compound & space group & system & theory & C$_{Q}$(⁷³Ge) [MHz] & site spin magnetisation (Voronoi-cell integration) [electrons] \\
\hline
rutile germanium(IV) oxide & P4$_{2}$/mnm & Mo dopant on a Ge site (Mo$_{Ge}$), charge 0, spin 1, about D2h symmetry, nucleus: Ge with 6 O at 1.86 to 1.92 Å, 2.92 Å from the atom with the most spin, mean of 2 alike & PBEsol on HSE06 geometries & -19.8 & 0.017 \\